Calculated properties

compound; system; method; remark; gas-phase electronic part of the Gibbs energy barrier at 25 °C [kJ/mol]; continuum solvation part of the Gibbs energy barrier at 25 °C [kJ/mol]; zero-point part of the Gibbs energy barrier at 25 °C [kJ/mol]; thermal enthalpy part of the Gibbs energy barrier at 25 °C [kJ/mol]; entropic (-TΔS) part of the Gibbs energy barrier at 25 °C [kJ/mol]
the aqueous cleavage of the Si-Si bond of SiH(SiH3)2-SiH3 (a cluster model of silicon) by acid hydrolysis with H3O⁺; 3 further explicit waters, etchant at 1 mol/L, direct path with no adduct; ωB97M-V/SMD//B3LYP-D4; "this method missed its lab check; probably too high, as the hydronium must stay beside the bond"; 165.4; -33.1; -1.4; -5.0; 64.4
the aqueous oxidation of the Ge-H bond of Ge(GeH3)3-H (a cluster model of germanium) by HO2⁻; 3 further explicit waters, etchant at 1 mol/L, one-step oxidation; ωB97M-V/SMD//B3LYP-D4; "this method missed its lab check; probably too high, as this functional overestimates saddles with a long O-O bond; ωB97M-V's barriers for Ge and SiGe are far above those from measured etch rates"; 42.7; 39.6; -4.7; 3.6; 46.5
aqueous cleavage of the Si-O bond of SiH2(SiH3)-OH (a cluster model of silicon) by HF2⁻; 3 additional explicit water molecules, 1 M etchant, associative mechanism; ωB97M-V/SMD//B3LYP-D4; this method missed its lab check; -53.1; 44.1; 11.8; -2.0; 53.9
the aqueous cleavage of the Si-N bond of Si(NH2)2F-NHSiH3 (a cluster model of silicon nitride) by water (helped by H2PO4⁻); 3 further explicit waters, etchant at 1 mol/L, associative path; ωB97M-V/SMD//B3LYP-D4; "this method missed its lab check; ωB97M-V's Si-N barriers are far below those from measured etch rates"; -64.1; 35.4; 11.1; -2.1; 57.6
hydrolytic cleavage of the Ge-Ge bond of GeH(GeH3)(OH)-GeH3 in liquid water (cluster model for Ge); direct mechanism in pure water, no adduct, 3 extra explicit H2O; ωB97M-V/SMD//B3LYP-D4; "this method missed its lab check; ωB97M-V's barriers for Ge and SiGe are far above those from measured etch rates"; 183.1; -77.4; -4.1; 1.4; 38.7
aqueous-phase silicon–nitrogen bond scission by OH⁻ in silicon oxynitride modeled as the Si(NHSiH3)(OSiH3)(OH)-NHSiH3 cluster; 3 additional explicit water molecules, 1 M etchant, associative mechanism; ωB97M-V/SMD//B3LYP-D4; "this method missed its lab check; ωB97M-V's Si-N barriers are far below those from measured etch rates"; 14.3; 33.0; -7.5; -0.7; 0.7
Si-Ge oxidation reaction of Si(GeH3)2F-GeH3 (a molecular model of SiGe) with aqueous peroxyacetic acid; 1 M etchant, +3 explicit H2O, multi-step oxidation; ωB97M-V/SMD//B3LYP-D4; "this method missed its lab check; ωB97M-V's barriers for Ge and SiGe are far above those from measured etch rates"; 67.5; -43.5; -0.9; -0.9; 58.4
H2PO4⁻-induced splitting of the Si–N bond of the water-solvated silicon nitride cluster Si(NH2)2(OH)-NHSiH3; 3 additional explicit water molecules, 1 M etchant, associative mechanism; ωB97M-V/SMD//B3LYP-D4; "this method missed its lab check; ωB97M-V's Si-N barriers are far below those from measured etch rates"; 63.7; -89.1; 12.0; -1.6; 55.0
the aqueous cleavage of the Si-O bond of Si(OSiH3)2(NH2)-OSiH3 (a cluster model of silicon oxynitride) by HF with H3O⁺; 3 further explicit waters, etchant at 1 mol/L, its parts already together, associative path; ωB97M-V/SMD//B3LYP-D4; "this method missed its lab check; probably overstates the barrier, as another protonated group would leave first"; 28.3; 12.6; -3.2; -0.3; 1.5
HF-assisted hydrolysis of the Si–Cl bond in Si(OH)3-Cl in aqueous solution; explicit solvation by 3 extra waters, 1 molar etchant, direct channel, not via an adduct; ωB97M-V/SMD//B3LYP-D4; this method missed its lab check; -17.0; 4.3; 8.9; -1.8; 56.9
aqueous Si–N bond cleavage by H2O, assisted by H3PO4, in the hydrogen-rich nitride or polysilazane cluster model SiH(NH2)2-NHSiH3; 3 additional explicit water molecules, 1 M etchant, associative mechanism; ωB97M-V/SMD//B3LYP-D4; "this method missed its lab check; probably overstates the barrier, as another protonated group would leave first; ωB97M-V's Si-N barriers are far below those from measured etch rates"; 232.0; -163.3; -1.1; -2.7; 3.8
aqueous etch step in which the Si-O bond of the Ti-silicate cluster Si(OH)3-OTi(OH)3 is acid-hydrolyzed with H3O⁺; 3 additional explicit water molecules, 1 M etchant, associative mechanism; ωB97M-V/SMD//B3LYP-D4; "this method missed its lab check; the metal has fewer neighbors than in many solids, so may react far more easily than its film; the metal may hold too few waters; forms with a further bridge, which can be much lower, were left out"; -92.8; 73.3; 20.2; -8.5; 73.3
Ge-Si oxidation reaction of GeHF2-SiH3 (a molecular model of SiGe) with aqueous peroxyacetic acid; 1 M etchant, +3 explicit H2O, multi-step oxidation; ωB97M-V/SMD//B3LYP-D4; "this method missed its lab check; ωB97M-V's barriers for Ge and SiGe are far above those from measured etch rates"; 87.3; -65.9; 3.2; -1.9; 56.3
cleavage of the Si-N bond in Si(NH2)2F-NHSiH3 (a Si3N4 model cluster) by aqueous F⁻; 4 additional explicit water molecules, 1 M etchant, associative mechanism; ωB97M-V/SMD//B3LYP-D4; "this method missed its lab check; probably overstates the barrier, as another protonated group would leave first; ωB97M-V's Si-N barriers are far below those from measured etch rates"; 41.1; 19.5; 4.4; -7.5; 19.3
Si(NHSiH3)2F-NHSiH3 + HF reaction in water (Si–N bond breaking, silicon nitride cluster model); 3 additional explicit water molecules, 1 M etchant, associative mechanism; ωB97M-V/SMD//B3LYP-D4; "this method missed its lab check; ωB97M-V's Si-N barriers are far below those from measured etch rates"; -12.6; 4.1; 3.3; -0.7; 53.9
water attack facilitated by H3PO4(aq) on the SiN_x model cluster Si(OH)3-NH2 with rupture of the Si–N bond; 3 additional explicit water molecules, 1 M etchant, associative mechanism; ωB97M-V/SMD//B3LYP-D4; "this method missed its lab check; ωB97M-V's Si-N barriers are far below those from measured etch rates"; 146.9; -93.9; -3.3; -1.4; 1.7
the aqueous cleavage of the Si-Si bond of SiH2-Si on an edge of a ten-atom cage cut from silicon and capped with H, as on a (100) face (a cluster model of silicon) by HF2⁻; 3 further explicit waters, etchant at 1 mol/L, associative path; ωB97M-V/SMD//B3LYP-D4; "this method missed its lab check; rough, as its top isn't a saddle; B3LYP-D4 and ωB97M-V disagree, so the saddle may be misplaced"; -45.4; 84.0; 4.4; 3.6; 45.6
B-O bond-breaking reaction in wet etching of borosilicate glass (modeled as a BF2-OSi(OH)3 cluster) by aqueous HF; 3 additional explicit water molecules, 1 M etchant, associative mechanism; ωB97M-V/SMD//B3LYP-D4; "this method missed its lab check; rough, as its top isn't a saddle"; 80.5; 14.4; -5.8; 4.5; -10.1
the aqueous oxidation of the Ge-H bond of GeH(GeH3)2-H (a cluster model of germanium) by H2O2; 2 further explicit waters, etchant at 1 mol/L, one-step oxidation; ωB97M-V/SMD//B3LYP-D4; "this method missed its lab check; B3LYP-D4 and ωB97M-V disagree, so the saddle may be misplaced; probably too high, as this functional overestimates saddles with a long O-O bond; ωB97M-V's barriers for Ge and SiGe are far above those from measured etch rates"; 123.4; -2.9; -7.2; 2.8; 43.3
aqueous cleavage of the B-O bond of B(OH)2-OSi(OH)3 (a cluster model of borosilicate glass) by two HF; associative mechanism, 3 additional explicit waters, preformed etchant complex at 1 mol/L; ωB97M-V/SMD//B3LYP-D4; this method missed its lab check; -24.8; 8.1; 6.5; -2.2; 60.0
aqueous oxidation of the Si-Si bond of Si(OSiH3)2(SiH3)-SiH3 (a cluster model of silicon under its native oxide) by H2O2; 1 M etchant, +3 explicit H2O, multi-step oxidation; ωB97M-V/SMD//B3LYP-D4; this method missed its lab check; 42.9; -4.5; 2.2; -5.0; 66.7
the aqueous cleavage of the W-O bond of WO2(OH)-OWO2OH (a cluster model of WO3) by NH2OH (by its O); 3 further explicit waters, etchant at 1 mol/L, a path on which the metal first binds the new group; ωB97M-V/SMD//B3LYP-D4; "this method missed its lab check; rough, as its top isn't a saddle; B3LYP-D4 and ωB97M-V disagree, so the saddle may be misplaced; the metal has fewer neighbors than in many solids, so may react far more easily than its film; the metal may hold too few waters; ωB97M-V's barriers on metals are below measured ones; forms with a further bridge, which can be much lower, were left out"; 15.9; 62.1; -3.7; -1.5; -0.3
breaking of the Hf-O bond in a cluster model of HfO2, Hf(OH)3-OHf(OH)3, on reaction with H3PO4 in the aqueous phase; 3 additional explicit waters, etchant concentration 1 mol/L, via initial coordination of the entering group to the metal; ωB97M-V/SMD//B3LYP-D4; "this method missed its lab check; a lower path may exist; the metal has fewer neighbors than in many solids, so may react far more easily than its film; the metal may hold too few waters; ωB97M-V's barriers on metals are below measured ones; forms with a further bridge, which can be much lower, were left out"; 87.9; -19.5; -11.8; 0.7; -3.0
breaking of the Ga-O bond in a cluster model of Ga2O3, Ga(OH)2(H2O)-OGa(OH)2(H2O), on reaction with HF in the aqueous phase; 3 additional explicit waters, etchant concentration 1 mol/L, via initial coordination of the entering group to the metal; ωB97M-V/SMD//B3LYP-D4; "this method missed its lab check; the metal has fewer neighbors than in many solids, so may react far more easily than its film; the metal may hold too few waters; ωB97M-V's barriers on metals are below measured ones; forms with a further bridge, which can be much lower, were left out"; 60.4; -30.1; -1.2; -2.1; 3.9